formula  symmetry  system  theory  remark  result
amorphous phase of In-Ga-Zn-O with 2:1:2 cation stoichiometry  -  random O atom, pristine structure  LAK with a full core hole on r²SCAN geometries  such values missed their lab check; a learned potential made the glass  mean of 32 site-resolved O K-edge NEXAFS onsets (threshold of 0.25 Mb, spectra broadened by 1 eV and calibrated to the experimental peak of ZnO) 531.90 eV; min E_onset of the O K edge (32 sites, σ_abs = 0.25 Mb, broadening 1 eV, aligned to exp. ZnO peak) 530.90 eV; 32-site maximum of the O K-shell photoabsorption threshold Eth (0.25 Mb crossing, 1 eV smearing, calibrated to the experimental ZnO peak position) 532.96 eV; standard deviation (1σ) of the O K-edge absorption onset over 32 sites 0.51 eV; mean E_onset at the O K edge (4 sites bonded to 2 Ga + 1 Zn, threshold 0.25 Mb, broadening 1 eV, calibrated to expt. ZnO peak) 532.53 eV; mean E_onset at the O K edge (3 sites bonded to 1 Ga + 3 Zn, threshold 0.25 Mb, broadening 1 eV, calibrated to expt. ZnO peak) 532.65 eV
the reaction BCl* → B* + Cl* on Rh(111)  -  -  optB88-vdW//rev-vdW-DF2  the same calculation in rev-vdW-DF2 missed its lab check  activation barrier relative to the adsorbed reactant 1.10 eV
CH3CH2I adsorbed on Mo(110) precovered with 2.9 (CH3)3CN per nm²  -  1.75 nm² cell  optB88-vdW//rev-vdW-DF2  the same calculation in rev-vdW-DF2 missed its lab check on clean surfaces  adsorption energy E_ads (negative = bound) -1.04 eV
gas-phase dissociative ionization e⁻ + HNMe2 → NHMe + CH3⁺ + 2 e⁻  -  parent molecule: dimethylamine  ωB97M-V//ωB97X-D3(BJ)  -  thermodynamic threshold energy at 0 K 13.17 eV
monoclinic HfO2  P21/c  Sr on Hf's site next to interstitial H, net spin 1 μB at charge -2 and 0 μB at charge -3  HSE06 hybrid DFT  one charge is never the lowest (negative U); the pair isn't bound at some charges; such energies were too low in their lab check  vertical emission energy for radiative electron capture at charge state -2 0.63 eV; E_opt (vertical), electron photoionization to the conduction band from charge -3 4.52 eV
amorphous Si3N4 surface with 4.3 NH2 nm⁻² and 4.3 NH nm⁻²  -  (1-ethyl-1,4-cyclohexadiene)(ethylbenzene)ruthenium adsorbed on a full inhibitor layer of butanal (bound by butanal → C4H8O*; 0.9 per nm²), at a gas pressure of 10 Pa, in a 1.16 nm² simulation cell  transition-state theory on rev-vdW-DF2//r²SCAN+rVV10  not checked against measurements; one patch of a glass that a learned potential made; the slab has a lower form; with estimated vibrations  log10 θeq of the intact molecule at 250 °C, neglecting reactions -7.0
CH2C on Si-terminated MnP-type RhSi(011), axes b < a < c  -  -  RPBE//rev-vdW-DF2  the same calculation in rev-vdW-DF2 missed its lab check  E_form using CH4 gas and H2 gas as references 3.38 eV
2×2-reconstructed InP(001) covered with adsorbed hydrogen  -  reaction As4(g) → As4* (adsorption of a growth species), one H on each dimer, 1.39 nm² cell  r²SCAN+rVV10  -  change in the cell's outward dipole (with the molecule adsorbed, from the slab before adsorption) 0.15 e Å
amorphous InGaZnO4 of low density (5.53 g/cm³)  -  O atom (bonded to 2 Ga and 1 Zn at 1.87 to 1.93 Å), defect-free, quenched sample 2  r²SCAN with semicore states  such values missed their lab check; a learned potential made the glass  C_Q (e²qQ/h) of ¹⁷O 4.61 MHz
amorphous phase of In-Ga-Zn-O with 2:1:3 cation stoichiometry  -  In atom (neighbours O at 2.11, 2.13, 2.16, 2.19 and 2.19 Å; nearest metal Zn at 2.93 Å; 2.36 Å from the defect) at an O vacancy (charge +1; the missing O was bonded to 2 In and 2 Zn; nearest metals In at 1.9 Å, Zn at 2.1 Å, In at 2.4 Å, Zn at 2.5 Å and Zn at 3.5 Å)  r2SCAN meta-GGA  not checked against measurements; a learned potential made the glass; this method's Ga and In couplings were 30 to 70% too small in two measured radicals; the isotropic part lacks core polarization; this form is never the stable one in HSE06  isotropic hyperfine interaction with the indium-115 nucleus 66.1 MHz; A_min(¹¹⁵In) (hyperfine principal value of smallest magnitude) 59.2 MHz; principal ¹¹⁵In hyperfine coupling constant of intermediate magnitude 61.0 MHz; A_max(¹¹⁵In) (hyperfine principal value of largest magnitude) 78.1 MHz
D019 Ni3Sn  -  -  PBEsol + Boltzmann transport  the same calculation in r2SCAN missed its lab check  λa at 295 K, electron mean free path from (ρλ)_a/ρph,a 12.1 nm; EMFP at 295 K, ∥ c (ρλ product / phonon-limited resistivity) 11.6 nm; electron mean free path along [100], weighted by contribution to the current, at 295 K 13.4 nm; current-weighted electron mean free path along the c axis at 295 K 12.9 nm
isolated slab with 8 metal-atom layers built from bulk P21/c Hf0.5Zr0.5O2 in the (110) orientation  -  Hf/Zr/Hf/Zr plane sequence, 3 O replaced per side per 38 Å² cell, with 2 F for every O removed  r²SCAN+rVV10  not checked against measurements  mean bond length of F bound to 3 cations (inside the film) 2.20 Å; mean Bader charge of F bound to 3 cations (inside the film) -0.78 e